capacitor at V = 0 (film: wurtzite AlN (0001), both electrodes: TiN (111) with Ti termination), 8 cation planes thick, rock-salt TiN strained to fit the film, abrupt single-domain model, with 1/3 N removed for each outermost cation at its top interface, polarized toward the top interface | spin-polarized r2SCAN+rVV10 on geometries relaxed without spin (remark: not checked against measurements; includes any change in the interface's reconstruction) | energy change from the stoichiometric interface (relative to N2 at 0 K, uncorrected): 4.29 eV per N removed